Computed values

According to r2SCAN, AlCu₄Zr in F-43m, cubic has a bulk modulus of 149 GPa.

At the PBEsol against the same mixture level, BaCu2Sn2 in C2/m (compare: mixture) shows an energy in PBEsol above the mixture of its competing phases of 4 meV per atom.